Simulation summary

A surface Zr atom (bonded to 6 O, and to C of the adsorbate; 0.9 Å below the adsorbate-free surface's top heavy atom) beside intact adsorbed AlMe2Cl on clean m-ZrO2(-111) (0.75 nm⁻² coverage) was studied in r2SCAN ΔSCF on r2SCAN+rVV10 geometries (remark: its lab check passed, but had no case like this; less sure for a transition metal in a compound), where its Zr 3d5/2 CLS relative to the substrate component equals 0.15 eV, its Zr 3d5/2 XPS shift due to initial-state effects, measured from the substrate's own peak equals 0.12 eV and its final-state component of the Zr 3d5/2 CLS (referenced to the substrate line) equals 0.03 eV.